Calculated properties

formula; system; method; remark; result
In(OH)2(H2O)-AsH2 + H2O2 reaction in water (In–As bond oxidation, cluster model of InAs); no further explicit waters, etchant at 1 mol/L, multistep oxidation; DLPNO-CCSD(T)/CBS//B3LYP-D4 plus ωB97M-V/SMD solvation; "this method missed its lab check; B3LYP-D4 and ωB97M-V disagree, so the saddle may be misplaced; the metal has fewer neighbors than in many solids, so may react far more easily than its film; the metal may hold too few waters; ωB97M-V's barriers on metals are below measured ones"; "Gibbs energy barrier at 25 °C (largest rise from the reactants or any minimum reached first) 102.4 kJ/mol; log10 of the Eyring rate per bond in s⁻¹ (25 °C, 1 mol/L of etchant) -5.1"
α-cristobalite SiO2(101) with a single-silanol density of 4.9 nm⁻²; "reaction O-In(acac)2* + H2O → O-In(OH)(acac)* + Hacac (co-reactant's ligand exchange; following O-H* + In(acac)3 → O-In(acac)2* + Hacac; the grafted In is bonded to one O and one OH of the surface), 1.63 nm² cell"; transition-state theory on r²SCAN+rVV10; "this method missed its lab check on barriers; a higher saddle may lie on the way; a lower path may exist; the products lie above the transition state"; "log10 of the rate of crossing the barrier in s⁻¹ (from the gas at 1 Torr, per free site, 200 °C) 1.0; log10 of the rate of crossing the barrier in s⁻¹ (from the gas at 1 Torr, per free site, 300 °C) 1.0; log10 of the rate of crossing the barrier in s⁻¹ (from the gas at 1 Torr, per free site, 400 °C) 1.1; log10 of the rate constant of crossing the barrier in s⁻¹ (from the adsorbed state, 100 °C) 0.3; log10 of the rate constant of crossing the barrier in s⁻¹ (from the adsorbed state, 200 °C) 2.9; log10 of the rate constant of crossing the barrier in s⁻¹ (from the adsorbed state, 300 °C) 4.6"
pristine rutile GeO2(110) after substitution of 2 Cl for each of 5.6 O/nm²; removal of one surface atom as GeCl4(g), 1.07 nm² cell; RPBE//r²SCAN+rVV10; "not checked against measurements; a rebuilt layer, which a real surface needn't reach; an upper bound; sensitive to the slab's thickness"; removal energy (at the easiest site found, with any ligands taken from the surface) -0.32 eV
initially clean Al(111) with 3.6 O atoms added per nm²; recoil ejection of AlO from the surface, kick along the outward normal to the group AlO as a whole with ligands that it shared with its neighbours, which has 6 Al-Al, 1 Al-O and 2 O-Al bonds to the surface and whose Al lies 0.61 Å below the highest atom, 0.83 nm² cell at 0 K, one trajectory after a recoil of 12.33 eV; r²SCAN molecular dynamics; -; kinetic energy of the AlO along the normal (at 175.65 fs) 1.05 eV
F-covered Ta(110) (3.3 F atoms per nm² on the terrace); etch step *TaF3 + *F → TaF4(g) (the Ta is an adatom, and takes F from the terrace), 1.23 nm² cell; r²SCAN+rVV10; "not checked against measurements; a lower path may exist"; "activation barrier (from the start of the path) 0.83 eV; reverse barrier (from the adsorbed products) 0.60 eV"
β-Si3N4; vanadium at the silicon position, charge 0, spin 1/2, about Cs symmetry, nucleus: Si with 4 N at 1.72 to 1.73 Å, 3.08 Å from the atom with the most spin; DFT-HSE06; -; "net spin on the atom (in its Voronoi cell) 0.003 electrons; net s spin on the atom (in its PAW sphere) 0.002 electrons; net p spin on the atom (in its PAW sphere) 0.003 electrons"
amorphous In-Ga-Zn oxide (In:Ga:Zn = 10:1:1); "O atom (bonded to 4 In; 3.81 Å from the defect) at interstitial H (charge -1; as H on metal; nearest metals In at 1.8 Å, In at 2.8 Å, Zn at 2.9 Å, Ga at 3.2 Å and In at 3.2 Å)"; DFT-r2SCAN; "such values missed their lab check; a learned potential made the glass; usually not the lowest form at this charge; includes a lasting rearrangement of the glass"; "quadrupole coupling C_Q of ¹⁷O 1.82 MHz; field-gradient asymmetry η 0.58"
shorted MIM capacitor with a wurtzite Al0.67Sc0.33N(0001) dielectric and Pt(111) electrodes; 8 cation planes thick, ordered alloy with zigzag chains of the rarer cation, fcc Pt strained to fit the film, abrupt single-domain model, with Ga in place of all the outermost cations at its top interface, polarized away from the top interface, planes counted from the interface that the polarization points away from; r²SCAN+rVV10; not checked against measurements; "out-of-plane polar cation-anion offset in cation plane 7 0.52 Å; out-of-plane polar cation-anion offset in cation plane 8 0.57 Å"